Simulation summary

Mo2SiO5 (R-3c)
functional: r2SCAN meta-GGA
magnetization M: 0.0 Bohr magnetons per atom

Ni2InGaO5 (P21/m)
functional: r2SCAN+U
magnetization M: 0.0 Bohr magnetons per atom

BiCu3O4 (Pbcm)
functional: r2SCAN+rVV10
magnetization M: 0.0 Bohr magnetons per atom

SrCaGe2O6 (Pmn21)
functional: r2SCAN meta-GGA
magnetization M: 0.0 Bohr magnetons per atom